We ran MACE-MPA-0 (machine-learned potential) on CrFe2B3 [Amm2] and found that its arithmetic mean of the Voigt and Reuss shear moduli is 178.0 GPa and its polycrystalline Young's modulus (Hill) is 425.5 GPa.
When monoclinic MnFe2 [C2/m, #12] (uniaxial strain ∥ [100]: -1.5%) is calculated with DFT-PBEsol (remark: doubtful), the net spin moment is 0.00 μB per atom.